Calculated properties

compound, space group, theory, mean spin-splitting energy ⟨ΔE⟩ at EF (r²SCAN) [meV]
Ca2PtInGaAs3, P3m1, r2SCAN with spin-orbit coupling, 141
C2STa3, R3m, r2SCAN with spin-orbit coupling, 88